DFT results

formula & space group & expt. & functional & result \\
\hline
Sr$_{2}$RhCu$_{6}$Zn & C2/m & - & r2SCAN & principal component of the electric field gradient at the zinc site -9.86 ×10²¹ V/m²; Zn quadrupolar asymmetry parameter η$_{Q}$ 0.15; Zn quadrupolar coupling constant C$_{Q}$ (absolute value) 29.1 MHz; maximum zinc nuclear quadrupole resonance (NQR) frequency 8.69 MHz \\
pyrargyrite (Ag$_{3}$SbS$_{3}$) & - & band gap = 1.9 eV (approximate) & HSE06 & computed direct band gap 2.32 eV; computed E$_{gap}$ with SO coupling 1.64 eV; computed direct gap E$_{g}$,dir with spin-orbit coupling included 2.18 eV \\
Sn$_{2}$OBr$_{2}$ & C2/m & - & r2SCAN+SOC & SOC-induced valence-band spin splitting 0.00 meV; VB spin-splitting coefficient α 0.00 eV Å; conduction band spin-splitting energy 0.00 meV; spin-splitting parameter α of the conduction band 0.00 eV Å \\
Rb2(O2)F6 & P1 & - & r2SCAN shifted to the HSE06 gap & principal refractive index at 589 nm (7° from a) 1.43; refractive index n at 10° from [010] (λ = 589 nm) 1.93; RI at 589 nm (close to the ab-plane normal) 2.53 \\
Gd$_{3}$(BO$_{3}$)$_{2}$F$_{3}$ & C2/c & - & r2SCAN & average Bader volume of Gd 13.9 Å3; average Bader volume of B 1.3 Å3; average Bader volume of O 12.8 Å3; average Bader volume of F 13.7 Å3 \\
Ni$_{5}$Zn$_{2}$AlB$_{2}$ & P4/mbm & - & r2SCAN & Ni 3d orbital occupancy per atom 8.9; mean energy of the filled nickel 3d states measured from the Fermi level -2.53 eV; Zn 3d orbital occupancy per atom 10; mean energy of the filled zinc 3d states measured from the Fermi level -7.64 eV; Al 3p orbital occupancy per atom 2.7; mean energy of the filled aluminum 3p states measured from the Fermi level -4.19 eV \\
As$_{3}$Se$_{4}$ & C2/m & - & r2SCAN+rVV10 & ε$_{1}$ at 633 nm 6.5; imaginary dielectric function ε$_{2}$(633 nm) 34 \\
Tm$_{5}$Sb$_{3}$ & P6$_{3}$/mcm & - & r2SCAN+rVV10 & elastic constant C$_{11}$ 146 GPa; elastic constant C$_{12}$ 67.9 GPa; elastic constant C$_{13}$ 35.5 GPa; elastic constant C$_{33}$ 137 GPa; elastic constant C$_{44}$ 40.8 GPa \\
Ce2Ni7P4 & Pmn21 & - & r2SCAN & Ce 5d orbital occupancy per atom 2.6; mean energy of the filled cerium 5d states measured from the Fermi level -3.34 eV; Ce 4f orbital occupancy per atom 1.1; mean energy of the filled cerium 4f states measured from the Fermi level -0.70 eV; Ni 3d orbital occupancy per atom 8.8; mean energy of the filled nickel 3d states measured from the Fermi level -2.28 eV \\
Rb$_{2}$Pu$_{3}$O$_{8}$(TeO$_{3}$)$_{2}$ & P$\bar{1}$ & - & r2SCAN & effective mass of holes in the a direction 1.7 m_e \\
BaCuAsSe3 & P2_1/m & - & r2SCAN+rVV10 & valence-band separation E$_{v1}$ − E$_{v2}$ 0.33 eV \\
Mn$_{2}$Ni$_{9}$In & P4/mmm & - & r2SCAN & bulk elastic modulus 181 GPa \\
Sc$_{5}$HfN$_{6}$ & C2/m & - & r2SCAN & spectral extent of optical hyperbolicity 0.00 eV; average imaginary part of the interband relative permittivity (800–2500 nm) 0.23 \\
LaRh$_{3}$Zn$_{2}$ & P6/mmm & - & r2SCAN & CIE L* 81; color coordinate a* -1; yellowness (b*) 10; C* (CIELAB color) 10 \\
Na2AgBr3 & Immm & - & r2SCAN+rVV10 & principal component of the electric field gradient at the sodium site -0.047 ×10²¹ V/m²; Na quadrupolar asymmetry parameter η$_{Q}$ 0.01; Na quadrupolar coupling constant C$_{Q}$ (absolute value) 0.117 MHz; maximum sodium nuclear quadrupole resonance (NQR) frequency 0.059 MHz; principal component of the electric field gradient at the silver site 0.72 ×10²¹ V/m²; Ag quadrupolar asymmetry parameter η$_{Q}$ 0.78 \\
beta-Rb$_{2}$C$_{2}$O$_{4}$ & - & - & r2SCAN shifted to the HSE06 gap & absorption threshold for vertical transitions at α = 1 μm⁻¹ 6.32 eV; computed absorption edge offset above E$_{g}$ 1.63 eV; absorption threshold for vertical transitions at α = 10 μm⁻¹ 6.52 eV; 589 nm absorption coefficient due to k-conserving transitions 0.00 per μm; photovoltaic efficiency limit of a 0.5 μm film from direct optical transitions 0.0 % \\